Computed values

diamond cubic Si in Fd-3m, C on Si's site next to Ga on Si's site, charge -1, C3v symmetry by r²SCAN => mean distance from C to 3 Si neighbours (for the defect's C, 64-site cell, one k-point) 1.979 Å, net spin moment 0 μB